Computed values

According to GAM, Bi substituting for Sn in SnWO5 [C2] (1 in 4) (remark: doubtful: it includes the strain energy of another functional's geometry) has a substitution energy E_sub of 2.34 eV.
According to r2SCAN+D4, a Bi dopant on a Se site (Bi(Se)) (site 1 of 2) in Cu3PS2Se2 [Pmn21, no. 31] (on 1 of 8 sublattice sites) (remark: doubtful: it includes the strain energy of another functional's geometry) has a substitution energy E_sub of 1.85 eV.
At the DFT (r2SCAN) level, a Pb dopant on a Bi site (Pb(Bi)) in Ni-Bi compound NiBi2 [Pa-3, no. 205] (on 1 of 16 sublattice sites) shows a substitution energy E_sub of 0.19 eV.
According to DFT (PBEsol), an In dopant on an Al site (In(Al)) in Hf-Rh-Al compound HfRhAl [Pnma, no. 62] (on 1 of 8 sublattice sites) has a substitution energy E_sub of 0.96 eV.
At the DFT-LDA level, a P dopant on a Te site (P(Te)) (site 3 of 3) in Y8Sb3Te4 [C2/m, no. 12] (on 1 of 8 sublattice sites) (remark: doubtful: it includes the strain energy of another functional's geometry) shows a substitution energy E_sub of -0.77 eV.
At the PET-OMat-S (machine-learned potential) level, an In dopant on a Tl site (In(Tl)) in sodium silver thallium fluoride (Na2AgTlF6) [R3, no. 146] (on 1 of 4 sublattice sites) shows a substitution energy E_sub of -2.78 eV.
At the r2SCAN+D3(BJ)-ATM level, an In dopant on a Sn site (In(Sn)) (next to 1 Ag and 5 Sb) in silver tin antimonide (AgSn5Sb4) [Fmmm, no. 69] (on 1 of 15 sublattice sites) shows a substitution energy E_sub of -0.16 eV.
At the PET-OMAD-S (machine-learned potential) level, a Nb dopant on a Si site (Nb(Si)) in zirconium silicide (Zr2Si) [I4/mcm, no. 140] (on 1 of 8 sublattice sites) shows a substitution energy E_sub of 3.36 eV.
At the DFT-LDA level, Se substituting for P (site 3 of 6) in In3Ga4P6As [Imm2] (1 in 12) (remark: doubtful: it includes the strain energy of another functional's geometry) shows a substitution energy E_sub of 0.50 eV.
At the hybrid DFT (HSE06) level, a Sc dopant on a Cu site (Sc(Cu)) (site 1 of 2) in kesterite Cu2ZnSnS4 (on 1 of 8 sublattice sites) (remark: doubtful: it includes the strain energy of another functional's geometry) shows a substitution energy E_sub of -0.60 eV.
According to PET-OMat-S (machine-learned potential), Pt substituting for Ti (3-fold site) in Ti3C2Si [P63/mmc] (1 in 24) has a substitution energy E_sub of 2.67 eV.
At the PET-OMat-S (machine-learned potential) level, Ru substituting for Al (site 2 of 2) in D022 TiAl3 [I4/mmm] (1 in 27) shows a substitution energy E_sub of 0.11 eV.
At the DFT (r2SCAN) level, an As dopant on a P site (As(P)) (site 2 of 2) in B2PSb [R3m, no. 160] (on 1 of 18 sublattice sites) shows a substitution energy E_sub of 0.36 eV.
According to DFT (PBEsol), Ge substituting for As in Ba2CdAsBi [Cmc21] (1 in 6) has a substitution energy E_sub of 1.50 eV.
According to hybrid DFT (HSE06), P substituting for Se (next to 4 Zn) in CdZn3Se4 [P-4m2] (1 in 16) has a substitution energy E_sub of 2.56 eV.
According to hybrid DFT (HSE06), a Zn dopant on a Co site (Zn(Co)) in Y2CoNiB2N2 [P-4m2, no. 115] (on 1 of 4 sublattice sites) has a substitution energy E_sub of 0.76 eV.